Computed values

Calculations on Ta$_{4}$BeGe (P4/mcc, #124) with r2SCAN yield a net magnetic moment of 0.00 μB/atom.
Calculations on 1T-NiTe$_{2}$ (P$\bar{3}$m1, #164) with r²SCAN+rVV10 yield a net magnetic moment of 0.00 μB/atom.
Calculations on PrAuSb2 (P4/nmm) with r²SCAN+rVV10 (remark: 4f moments left out) yield a net magnetic moment of 0.00 μB/atom.
Calculations on Ca$_{2}$Bi (I4/mmm, #139) with r²SCAN+rVV10 yield a net magnetic moment of 0.00 μB/atom.
With r²SCAN+rVV10, we obtain for C$_{6}$H$_{10}$O$_{2}$N$_{2}$·H$_{2}$O (P$\bar{1}$, #2) a net magnetic moment of 0.00 μB/atom.
With r²SCAN+rVV10, we obtain for Cs$_{2}$ZnSnTe$_{4}$ (I$\bar{4}$2m, #121) a net magnetic moment of 0.00 μB/atom.
Calculations on YC (C2/m, #12) with r2SCAN (remark: the magnetic order is undecided) yield a net magnetic moment of 0.09 μB/atom.
With r²SCAN+rVV10, we obtain for CuGa$_{3}$As$_{2}$Te$_{2}$ (P$\bar{4}$m2, #115) a net magnetic moment of 0.00 μB/atom.
With r2SCAN, we obtain for Y3SnSe2 (C2/c) a net magnetic moment of 0.00 μB/atom.
With r²SCAN+rVV10, we obtain for ScIn$_{3}$S$_{6}$ (I4$_{1}$/amd, #141) a net magnetic moment of 0.00 μB/atom.
With r²SCAN+U+rVV10, we obtain for cryolite-type Na3CuF6 (P21/c) (remark: the magnetic order is undecided) a net magnetic moment of 0.20 μB/atom.
With HSE06, we obtain for stannite Cu$_{2}$MgSnSe$_{4}$ a net magnetic moment of 0.00 μB/atom.
With revTPSS, we obtain for LaPd$_{2}$Ge$_{3}$ (I4/mmm, #139) a net magnetic moment of 0.00 μB/atom.
With r2SCAN, we obtain for Sr5Fe5O14 (C2/m) a net magnetic moment of 0.00 μB/atom.
Calculations on Mg$_{2}$MoO$_{5}$ (C2/m, #12) with r2SCAN yield a net magnetic moment of 0.00 μB/atom.
With r2SCAN, we obtain for Li3UO4 (I4/mmm) a net magnetic moment of 0.00 μB/atom.
With HSE06+D3, we obtain for K3BiO3 (I-43m) a net magnetic moment of 0.00 μB/atom.
Calculations on Sc8Sb4Se3 (C2/m) with r2SCAN yield a net magnetic moment of 0.00 μB/atom.
Calculations on Ca$_{11}$Pb(O$_{2}$)$_{6}$F$_{12}$ (P1, #1) with r2SCAN yield a net magnetic moment of 0.00 μB/atom.
Calculations on Na$_{2}$HgSiSe$_{4}$ (I$\bar{4}$2m, #121) with r²SCAN+rVV10 yield a net magnetic moment of 0.00 μB/atom.
With r²SCANh, we obtain for La$_{24}$In$_{7}$SbO$_{48}$ (Cm, #8) a net magnetic moment of 0.00 μB/atom.
Calculations on Pb7CdTi8O24 (P4mm) with B3LYP yield a net magnetic moment of 0.00 μB/atom.
With r2SCAN, we obtain for ZnAlAsS (Pmn21) a net magnetic moment of 0.00 μB/atom.
Calculations on Cu$_{3}$Ag$_{4}$ (I4/mmm, #139) with r²SCAN+rVV10 yield a net magnetic moment of 0.00 μB/atom.